First-principles data

According to PBEsol, Bi2OS2 [C2/m, #12] has an enthalpy of formation of -0.66 eV per atom.

According to MACE-MPA-0 (machine-learned potential), ZrPdAg [I4mm] has an enthalpy of formation of -0.47 eV per atom.